* wurtzite CdS in P63mc, +2.4% biaxial strain in the (11-20) plane: rSCAN hole conductivity effective mass (directional harmonic mean) 0.379 m0 [experiment: unstrained CdS (wurtzite, P63mc): hole mass 0.8 m_e]
* zinc-blende Si0.5Ge0.5 in F-43m, biaxial ε∥ = -0.75%, (001) plane: GLLB-SC hole conductivity effective mass (directional harmonic mean) 0.156 m0
* Sr2HfSnO6 in C2/m, under 8 GPa pressure: PBE (remark: doubtful) hole conductivity effective mass (directional harmonic mean) 2.104 m0
* In2ClI in Amm2: GLLB-SC hole conductivity effective mass (directional harmonic mean) 0.334 m0